TASK run on NaSbO2 (C2/c) finished: average electron effective mass = 0.42 m_e
r2SCAN+D3(BJ)-ATM run on Al2SeSI2 (P-1) (remark: doubtful) finished: average electron effective mass = 0.51 m_e
GLLB-SC run on Sr2SnSe3 (P-3m1) finished: average electron effective mass = 0.30 m_e
r2SCAN run on monoclinic Ba3Sr3S2Se4 (Cm) (remark: doubtful) finished: average electron effective mass = 0.42 m_e
OFR2 run on trigonal LaTiBiO6 (P312) finished: average electron effective mass = 0.59 m_e
LDA run on trigonal LuZrSbO6 (P312) finished: average electron effective mass = 0.45 m_e
r2SCAN run on tetragonal ZrGeO4 (I-4m2) finished: average electron effective mass = 0.59 m_e
PBEsol run on orthorhombic CsTlSnCl5Br (Imm2) finished: average electron effective mass = 0.47 m_e
PBEsol run on tetragonal Cs2PbCl4Br2 (I4/mmm) finished: average electron effective mass = 0.35 m_e
HSE06 run on Bi2Te2O7 (C2/m) finished: average electron effective mass = 0.68 m_e
r2SCAN run on cubic Mg4HfSnO8 (F-43m) finished: average electron effective mass = 0.36 m_e
HLE17 run on rhombohedral CaZrO3 (R-3c) finished: average electron effective mass = 0.91 m_e